DFT results

Q: What does r²SCAN+rVV10 give for V2CS2 (R-3m)?
A: The main component V_zz of the EFG tensor at S is -6.15 ×10²¹ V/m², the η_Q(S) is 0.00, the absolute value of eQV_zz/h at the sulfur nucleus is 10.3 MHz and the highest NQR transition frequency for S is 5.16 MHz.

Q: What does r²SCAN+U give for Cr2SrF6 (C2/m, monoclinic)?
A: The main component V_zz of the EFG tensor at Sr is 3.87 ×10²¹ V/m², the η_Q(Sr) is 0.65, the absolute value of eQV_zz/h at the strontium nucleus is 28.6 MHz, the highest NQR transition frequency for Sr is 4.59 MHz, the main component V_zz of the EFG tensor at Cr is -4.90 ×10²¹ V/m² and the η_Q(Cr) is 0.17.

Task: estimate the r²SCAN+U result for beta-RbMnCl3·2H2O.
Answer: main component V_zz of the EFG tensor at Rb 2.75 ×10²¹ V/m², η_Q(Rb) 0.58, absolute value of eQV_zz/h at the rubidium nucleus 8.89 MHz, highest NQR transition frequency for Rb 4.69 MHz, main component V_zz of the EFG tensor at Mn -2.03 ×10²¹ V/m² and η_Q(Mn) 0.15

Task: estimate the r²SCAN+U+rVV10 result for Tl2MnBr4Cl (P4/mmm).
Answer: main component V_zz of the EFG tensor at Tl -4.33 ×10²¹ V/m², η_Q(Tl) 0.55, main component V_zz of the EFG tensor at Br 25.4 ×10²¹ V/m², η_Q(Br) 0.14, absolute value of eQV_zz/h at the bromine nucleus 190 MHz and highest NQR transition frequency for Br 95.1 MHz

Q: What does DFT (r2SCAN) give for Cr8MnZn3Se16 (R3m, rhombohedral)?
A: The main component V_zz of the EFG tensor at Mn is -0.112 ×10²¹ V/m², the η_Q(Mn) is 0.00, the absolute value of eQV_zz/h at the manganese nucleus is 0.896 MHz and the highest NQR transition frequency for Mn is 0.269 MHz.

Q: What does DFT (r2SCAN) give for CaNi4Ge2 (P42/mnm)?
A: The main component V_zz of the EFG tensor at Ca is -0.94 ×10²¹ V/m², the η_Q(Ca) is 0.14, the absolute value of eQV_zz/h at the calcium nucleus is 0.927 MHz, the highest NQR transition frequency for Ca is 0.198 MHz, the main component V_zz of the EFG tensor at Ni is 1.07 ×10²¹ V/m² and the η_Q(Ni) is 0.64.

Q: What does r²SCAN+rVV10 give for CsLiPaS3 (Cmcm)?
A: The main component V_zz of the EFG tensor at Cs is 7.04 ×10²¹ V/m², the η_Q(Cs) is 0.11, the absolute value of eQV_zz/h at the cesium nucleus is 0.584 MHz, the highest NQR transition frequency for Cs is 0.125 MHz, the main component V_zz of the EFG tensor at Li is 0.058 ×10²¹ V/m² and the η_Q(Li) is 0.83.

Q: What does DFT (r2SCAN) give for AlZnTa4C2 (P-6m2, hexagonal)?
A: The main component V_zz of the EFG tensor at Zn is -7.86 ×10²¹ V/m², the η_Q(Zn) is 0.00, the absolute value of eQV_zz/h at the zinc nucleus is 23.2 MHz, the highest NQR transition frequency for Zn is 6.96 MHz, the main component V_zz of the EFG tensor at Al is -4.05 ×10²¹ V/m² and the η_Q(Al) is 0.00.

Task: estimate the DFT (r2SCAN) result for Ir9FeZr2 (P4/mmm, tetragonal).
Answer: main component V_zz of the EFG tensor at Zr -0.55 ×10²¹ V/m², η_Q(Zr) 0.00, absolute value of eQV_zz/h at the zirconium nucleus 2.32 MHz, highest NQR transition frequency for Zr 0.696 MHz, main component V_zz of the EFG tensor at Fe -0.56 ×10²¹ V/m² and η_Q(Fe) 0.00

Q: What does r²SCAN+rVV10 give for Ru2BaSb2 (I4/mmm, tetragonal)?
A: The main component V_zz of the EFG tensor at Ba is -10.1 ×10²¹ V/m², the η_Q(Ba) is 0.00, the absolute value of eQV_zz/h at the barium nucleus is 57.6 MHz, the highest NQR transition frequency for Ba is 28.8 MHz, the main component V_zz of the EFG tensor at Ru is 0.81 ×10²¹ V/m² and the η_Q(Ru) is 0.00.

Task: estimate the DFT (r2SCAN) result for Sr2Zn3 (Cmce).
Answer: main component V_zz of the EFG tensor at Sr -3.13 ×10²¹ V/m², η_Q(Sr) 0.86, absolute value of eQV_zz/h at the strontium nucleus 23.1 MHz and highest NQR transition frequency for Sr 3.61 MHz

Task: estimate the r²SCAN+rVV10 result for PtTl2As2S6 (P-3, trigonal).
Answer: main component V_zz of the EFG tensor at S -17.7 ×10²¹ V/m², η_Q(S) 0.63, absolute value of eQV_zz/h at the sulfur nucleus 29.7 MHz and highest NQR transition frequency for S 15.8 MHz